PBE+D3(BJ) run on ordered SbTa0.5Nb0.5C2 (space group No. 156), 2/2 superlattice finished: volume = 17.6 A^3/atom
MACE-MPA-0 (machine-learned potential) run on ordered LaAl0.5Ga0.5O3 (space group No. 123), 1/1 superlattice finished: volume = 11.5 A^3/atom
vdW-DF-cx run on ordered CoNiSi0.5Ge1.5 (space group No. 6), 1/1 superlattice finished: volume = 12.9 A^3/atom
MACE-MPA-0 (machine-learned potential) run on LiBiTiSnO6 (space group R3), 1 + 1 superlattice finished: volume = 12.4 A^3/atom
DFT-LDA run on TaWMo intermetallic (space group No. 42) finished: volume = 15.9 A^3/atom
MACE-MPA-0 (machine-learned potential) run on nickel tin silicide Ni7Sn2Si2 (space group No. 156), 4/4 superlattice finished: volume = 13.2 A^3/atom
DFT (PBEsol) run on Ga3P2As (space group No. 115) finished: volume = 20.9 A^3/atom
r2SCAN meta-GGA run on Sn2Si2CGe3 (space group No. 25) finished: volume = 21.3 A^3/atom